At the scalar-relativistic ωB97M-V level, an isolated pair of neutral Al and Si atoms (lowest electronic state found, relative to the separate atoms) (remark: not checked against measurements) shows a pair interaction energy at an interatomic distance of 0.125 Å of 9381.4 eV, a pair interaction energy at an interatomic distance of 0.15 Å of 6914.9 eV, a pair interaction energy at an interatomic distance of 0.2 Å of 4069.7 eV, a pair interaction energy at an interatomic distance of 0.25 Å of 2560.4 eV, a pair interaction energy at an interatomic distance of 0.3 Å of 1705.0 eV and a pair interaction energy at an interatomic distance of 0.35 Å of 1197.4 eV. At the scalar-relativistic MP2 level, an isolated pair of neutral B and Fe atoms (lowest electronic state found, relative to the separate atoms) (remark: not checked against measurements; far from CCSD(T), as second order isn't enough) shows a pair interaction energy at an interatomic distance of 1 Å of 12.63 eV, a pair interaction energy at an interatomic distance of 1.1 Å of 5.871 eV, a pair interaction energy at an interatomic distance of 1.3 Å of -1.998 eV and a pair interaction energy at an interatomic distance of 1.4 Å of -3.938 eV. At the scalar-relativistic ωB97M-V level, a pair of neutral Li and Na atoms in vacuum (ΔE = E$_{pair}$ − ΣE_atom, lowest electronic state identified) (remark: not checked against measurements) shows a pair interaction energy at an interatomic distance of 2 Å of -0.017 eV, a pair interaction energy at an interatomic distance of 2.2 Å of -0.440 eV and a pair interaction energy at an interatomic distance of 2.4 Å of -0.695 eV. At the scalar-relativistic CCSD(T) level, a pair of neutral V and Ni atoms in vacuum (ΔE = E$_{pair}$ − ΣE_atom, lowest electronic state identified) (remark: not checked against measurements; less sure, as one determinant describes the pair poorly) shows a pair interaction energy at an interatomic distance of 1.6 Å of 0.964 eV, a pair interaction energy at an interatomic distance of 1.8 Å of -0.836 eV and a pair interaction energy at an interatomic distance of 2 Å of -1.464 eV. At the scalar-relativistic CCSD(T) level, a pair of neutral Ni and Mo atoms in vacuum (ΔE = E$_{pair}$ − ΣE_atom, lowest electronic state identified) (remark: not checked against measurements; less sure, as one determinant describes the pair poorly) shows a pair interaction energy at an interatomic distance of 1.8 Å of 0.294 eV and a pair interaction energy at an interatomic distance of 2 Å of -0.817 eV. According to scalar-relativistic LDA, an isolated pair of neutral Mg and Tc atoms (lowest electronic state found, relative to the separate atoms) (remark: not checked against measurements) has a pair interaction energy at an interatomic distance of 0.2 Å of 9558.7 eV, a pair interaction energy at an interatomic distance of 0.25 Å of 5871.4 eV, a pair interaction energy at an interatomic distance of 0.3 Å of 3823.1 eV, a pair interaction energy at an interatomic distance of 0.35 Å of 2628.1 eV, a pair interaction energy at an interatomic distance of 0.4 Å of 1886.9 eV and a pair interaction energy at an interatomic distance of 0.45 Å of 1381.8 eV. At the scalar-relativistic LDA level, a pair of neutral Li and Ta atoms in vacuum (ΔE = E$_{pair}$ − ΣE_atom, lowest electronic state identified) (remark: not checked against measurements; lacks spin-orbit coupling, which matters here) shows a pair interaction energy at an interatomic distance of 0.7 Å of 119.1 eV, a pair interaction energy at an interatomic distance of 0.8 Å of 73.04 eV, a pair interaction energy at an interatomic distance of 0.9 Å of 45.16 eV, a pair interaction energy at an interatomic distance of 1 Å of 27.87 eV, a pair interaction energy at an interatomic distance of 1.1 Å of 17.16 eV and a pair interaction energy at an interatomic distance of 1.2 Å of 10.59 eV. At the scalar-relativistic MP2 level, an isolated pair of neutral Sc and Xe atoms (lowest electronic state found, relative to the separate atoms) (remark: not checked against measurements) shows a pair interaction energy at an interatomic distance of 0.9 Å of 280.3 eV, a pair interaction energy at an interatomic distance of 1 Å of 193.3 eV, a pair interaction energy at an interatomic distance of 1.1 Å of 132.5 eV, a pair interaction energy at an interatomic distance of 1.2 Å of 91.89 eV, a pair interaction energy at an interatomic distance of 1.3 Å of 65.26 eV and a pair interaction energy at an interatomic distance of 1.4 Å of 46.81 eV.